Calculated properties

Compound & Space group & Theory & Formation energy [eV per atom] \\
\hline
Cs4 Np3 Se8 Th1 & R$\bar{3}$m, #166 & r²SCAN+rVV10 & -1.80 \\
Cs2K3CuAs2 & P63/mmc & r²SCAN+rVV10 & -0.46 \\
Pt1 Sn3 Y3 & C2/m, #12 & DFT (r2SCAN) & -0.97 \\
Ga2 Mn1 Pt2 Ti1 & P$\bar{3}$m1, #164 & DFT (r2SCAN) & -0.77 \\
Al1 Ga1 Pd1 Ru1 & Pmmm, #47 & DFT (r2SCAN) & -0.70 \\
Cr1 W5 & Cmmm, #65 & DFT (r2SCAN) & 0.09 \\
Br2 I4 Nb1 Tl2 & C2/m, #12 & r²SCAN+rVV10 & -0.78 \\
BaCa3Pt & P-1 & r²SCAN+rVV10 & -0.44 \\
Ag1 Cl6 Np1 Rb1 & P$\bar{3}$1c, #163 & r²SCAN+U & -1.83 \\
Au2 Ca1 Se4 Sn1 & I222, #23 & r²SCAN+rVV10 & -0.68 \\
Cs3ZnMn2Cl9 & R3m & r²SCAN+U+rVV10 & -1.91 \\
Co1 Ru1 W1 & Ima2, #46 & DFT (r2SCAN) & 0.10 \\
Na2Cu(SO4)2·6H2O & P21/c & r²SCAN+U & -1.37 \\
YCu2In5 & Immm & DFT (r2SCAN) & -0.16 \\
Cl6 Na1 Np1 Tl2 & C2/m, #12 & r²SCAN+U & -1.86 \\
Rb2AuSb & Cmcm & r²SCAN+rVV10 & -0.58 \\
Al5 Mg1 Sc2 & Amm2, #38 & DFT (r2SCAN) & -0.37 \\
Ir4 Mg1 Sn1 Zn2 & P4/mmm, #123 & DFT (r2SCAN) & -0.28 \\
Cl8 In1 Li1 Pu2 & P2/m, #10 & r²SCAN+rVV10 & -2.10 \\
Bi2 Cu1 S6 U1 & R3, #146 & r²SCAN+rVV10 & -0.76 \\
Co1 In5 & I4/mcm, #140 & DFT (r2SCAN) & 0.05 \\
Ba1 Cu1 Ho1 Te3 & Cmcm, #63 & r²SCAN+rVV10 & -1.47 \\
In1 Ir4 Sn1 Zn2 & P4/mmm, #123 & DFT (r2SCAN) & -0.20 \\
Ba4 In1 Zn2 & R$\bar{3}$m, #166 & DFT (r2SCAN) & -0.23 \\